{"formula": "manganese vanadium lead oxide (Mn4V3PbO12)", "sg": "#148", "xc": "r2SCAN", "largest single-site spin moment (m_max) [μB]": 4.330}
{"formula": "CaMgCuS3", "sg": "P-6", "case": "+3% uniaxial strain along [0001]", "xc": "PBE", "lattice parameter a [angstrom]": 6.298, "c-axis length [angstrom]": 3.749, "density [g/cm³]": 2.890, "average nearest-neighbor distance [angstrom]": 2.407, "minimum first-shell coordination distance d_min of Cu [angstrom]": 2.224, "longest Cu–X distance (X = first-shell neighbor) [angstrom]": 2.224}
{"formula": "europium aluminum silicide (Eu4Al2Si3)", "sg": "#194", "xc": "PBE+U", "lattice parameter a [angstrom]": 5.713, "c-axis length [angstrom]": 16.30}
{"formula": "Al3AsSb2", "sg": "#44", "xc": "r2SCAN", "volume [Å3/atom]": 27.2}
{"formula": "calcium fluoride (CaF2)", "sg": "#136", "case": "(001) in-plane biaxial strain of +2.4%", "xc": "r2SCAN", "ΔE vs. the undeformed cell [meV atom⁻¹]": 4.790, "average in-plane normal stress (+ tensile, − compressive) [GPa]": 2.390}
{"formula": "In3GaTe2Se2", "sg": "P3m1", "case": "-1.6% biaxial strain in the (0001) plane", "xc": "PBE+D3(BJ)", "lattice parameter a [angstrom]": 4.054, "c-axis length [angstrom]": 16.93, "density [g/cm³]": 5.703, "average nearest-neighbor distance [angstrom]": 2.698, "minimum first-shell coordination distance d_min of In [angstrom]": 2.632, "longest In–X distance (X = first-shell neighbor) [angstrom]": 2.805}
{"formula": "InGa3Te2Se2", "sg": "#156", "case": "(0001) in-plane biaxial strain of +2%", "xc": "PBE+D3(BJ)", "ΔE vs. the undeformed cell [meV atom⁻¹]": 5.277, "average in-plane normal stress (+ tensile, − compressive) [GPa]": 1.509}
{"formula": "TaW4N5", "sg": "P-6m2", "xc": "PBE", "N(E) within ~0.2 eV of EF [states/eV per atom]": 0.450}
{"formula": "Ni2Co3AgAl6", "sg": "P-3m1", "xc": "PET-OMat-S (machine-learned potential)", "GH [GPa]": 55.74, "E_Hill [GPa]": 148.3, "elastic stiffness constant C11 [GPa]": 260.4, "elastic stiffness constant C12 [GPa]": 102.9, "elastic stiffness constant C13 [GPa]": 85.76, "elastic stiffness constant C33 [GPa]": 245.9}
{"formula": "tin silicide (SnSi3)", "sg": "#42", "case": "(010) in-plane biaxial strain of +1.5%", "xc": "PBE", "lowest zone-center optical phonon frequency (negative if imaginary) [cm-1]": 97.41}
{"formula": "wurtzite SiC", "case": "(0001) in-plane biaxial strain of -0.75%", "xc": "CHGNet 0.3.0 (machine-learned potential)", "lowest zone-center optical phonon frequency (negative if imaginary) [cm-1]": 176.0}
{"formula": "Pb7SSe3Te3", "sg": "#8", "xc": "PBEsol", "volume [Å3/atom]": 30.2}
{"formula": "ReVS2Se2", "sg": "#187", "xc": "rev-vdW-DF2", "N(E) within ~0.2 eV of EF [states/eV per atom]": 0.674, "spin polarisation near the Fermi level [%]": -13.95, "largest single-site spin moment (m_max) [μB]": 0.699}
{"formula": "lanthanum lutetium tantalum oxide (La2LuTaO7)", "sg": "#65", "xc": "MACE-MPA-0 (machine-learned potential)", "ΔHf [eV per atom]": -3.47}
{"formula": "calcium lead fluoride (Ca3PbF8)", "sg": "#123", "xc": "HSE06@PBE", "calculated bandgap [eV]": 6.05}
{"formula": "hafnium zirconium nitride (Hf3ZrN4)", "sg": "#44", "case": "ε_[010] = +2%, uniaxial", "xc": "r2SCAN", "longest Hf–X distance (X = first-shell neighbor) [angstrom]": 2.281, "avg. transverse strain εT [%]": -0.360}
{"formula": "tin zirconium titanium oxide (SnZrTi2O8)", "sg": "#115", "xc": "PBEsol", "density [g/cm³]": 5.731, "average nearest-neighbor distance [angstrom]": 1.974, "lattice parameter a [angstrom]": 3.470, "c-axis length [angstrom]": 10.44, "mean distance d_avg of the 4 nearest atoms from the Sn site [angstrom]": 2.008}
{"formula": "TiSiCSn", "sg": "#31", "xc": "MACE-MPA-0 (machine-learned potential)", "remark": "doubtful: it relaxed to a cell whose proportions differ from the given one's by over 8%", "lowest zone-center optical phonon frequency (negative if imaginary) [cm-1]": 43.50}
{"formula": "sodium lanthanum ruthenium oxide (NaLaRu2O6)", "sg": "#121", "xc": "SevenNet-0 (machine-learned potential)", "ΔHf [eV per atom]": -1.71}
{"formula": "trigonal Cs3Sb2Br9", "sg": "#164", "case": "ε_[1-100] = -1%, uniaxial", "xc": "PBE", "ΔE vs. the undeformed cell [meV atom⁻¹]": 0.142, "longitudinal stress in uniaxial tension (+) or compression (−) [GPa]": -0.113}
{"formula": "NiPd2In", "sg": "F-43m", "xc": "PBEsol", "volume [Å3/atom]": 14.7}
{"formula": "rubidium gold oxide (RbAuO2)", "sg": "#63", "xc": "PBEsol", "longest Rb–X distance (X = first-shell neighbor) [angstrom]": 2.986}
{"formula": "MnVCS", "sg": "#156", "xc": "PET-OMat-S (machine-learned potential)", "volume [Å3/atom]": 11.3}
{"formula": "Cs2HfCl3I3", "sg": "#160", "xc": "PBEsol0", "calculated bandgap [eV]": 4.19}
{"formula": "Sn2SSe", "sg": "#166", "xc": "PBE", "ΔHf [eV per atom]": -0.43}
{"formula": "GaH2F", "sg": "#123", "xc": "r2SCAN", "volume [Å3/atom]": 11.5}
{"formula": "auricupride (Cu3Au)", "xc": "PBE", "remark": "without LO-TO splitting", "highest optical phonon frequency at Γ [cm-1]": 203}
{"formula": "Cd3SSeTe", "sg": "Imm2", "case": "+1% biaxial strain in the (001) plane", "xc": "PBE", "lattice parameter a [angstrom]": 4.475, "b [angstrom]": 4.476, "c-axis length [angstrom]": 18.38, "density [g/cm³]": 5.194, "average nearest-neighbor distance [angstrom]": 2.679, "minimum first-shell coordination distance d_min of Te [angstrom]": 2.831}
{"formula": "In2TeSe", "sg": "#8", "case": "uniaxial ε_[100] = -2.4%, ε⊥ = 0", "xc": "PBE+D3(BJ)", "average nearest-neighbor distance [angstrom]": 2.715, "minimum first-shell coordination distance d_min of In [angstrom]": 2.655, "longest In–X distance (X = first-shell neighbor) [angstrom]": 2.833}
{"formula": "intermetallic MgMn", "sg": "#221", "xc": "MACE-MPA-0 (machine-learned potential)", "remark": "not the ground state", "volume [Å3/atom]": 16.9}
{"formula": "rock-salt ScN", "case": "[110], [001] shear strain component = +1.12%", "xc": "PBEsol", "N(E) within ~0.2 eV of EF [states/eV per atom]": 0.031, "ΔE vs. the undeformed cell [meV atom⁻¹]": 0.740, "τ [GPa]": 1.899}
{"formula": "tantalum oxide (Ta2O5)", "sg": "#25", "case": "ε_[100] = -0.5%, uniaxial", "xc": "PBEsol", "conduction-band effective mass [m0]": 0.55}